DFT results

r2SCAN predicts that Rb4Al5In [No. 44] has a volume per atom of 33 Å^3/atom.

r2SCAN predicts that Ca6S5 [C2/m] has a volume per atom of 25 Å^3/atom.